Task: estimate the r2SCAN result for ZrMnAl2 (Cmcm).
Answer: electric field gradient V$_{zz}$ at Zr -4.31 ×10²¹ V/m², asymmetry parameter η of the Zr EFG tensor 0.03, size of the Zr NMR quadrupolar coupling C$_{Q}$ 18.4 MHz, highest NQR transition frequency for Zr 5.51 MHz, electric field gradient V$_{zz}$ at Mn -3.41 ×10²¹ V/m² and asymmetry parameter η of the Mn EFG tensor 0.96

Q: What does r2SCAN give for gadolinium tungstate (Pbcn)?
A: The electric field gradient V$_{zz}$ at Gd is 4.31 ×10²¹ V/m², the asymmetry parameter η of the Gd EFG tensor is 0.28, the size of the Gd NMR quadrupolar coupling C$_{Q}$ is 132 MHz and the highest NQR transition frequency for Gd is 67.0 MHz.